{"formula": "trigonal InAl2Sb3(11-20) surface", "sg": "P3m1", "case": "t_film = 9.0 Å", "xc": "PBEsol+D3", "electron affinity [eV]": 3.85}